Calculated properties

| formula | space group | case | functional | remark | total spin magnetic moment of the cell [Bohr magnetons] | largest local spin magnetic moment μ<sub>spin</sub> [Bohr magnetons] |
|---|---|---|---|---|---|---|
| Ga7AlP2As6 | R3m | Fe substituting for Ga (site 6 of 7), 1 in 21 | GGA-PBEsol | doubtful: it relaxed to a cell whose proportions differ from the given one's by over 8% | 3.88 | 2.906 |
| ZnHgCdSe<sub>3</sub> | #156 | substitutional copper on the zinc site (site 1 of 2), 1/6 substitution | DFT-LDA | doubtful: the moment doesn't fit the electron count, so bands are partly filled on this k-mesh | 0.742 | 0.205 |
| Bi<sub>2</sub>PdSrO<sub>6</sub> | #146 | substitutional silicon on the bismuth site (site 2 of 2), 1/8 substitution | GGA-PBEsol | - | 1 | 0.146 |
| In3Ga3AlSb7 | Cm | neutral H interstitial, 42-atom cell | HSEsol | doubtful | 0.500 | 0.034 |
| VRb<sub>2</sub>As<sub>2</sub> | #72 | substitutional chromium on the vanadium site, 1/6 substitution | GGA-PBEsol | doubtful: it relaxed to a cell whose proportions differ from the given one's by over 8% | 7 | 2.092 |
| CuCo<sub>3</sub>S<sub>8</sub> | #148 | substitutional tin on the cobalt site, 1/6 substitution | HISS | - | 5 | 1.702 |
| Al<sub>2</sub>GaInN<sub>4</sub> | #6 | neutral nitrogen vacancy defect (site 1 of 8), 32-atom host supercell | GGA-PBEsol | doubtful | 0.500 | 0.030 |
| copper monoxide (CuO) | #131 | substitutional vanadium on the copper site, 1/16 substitution | HISS | - | 2 | 1.960 |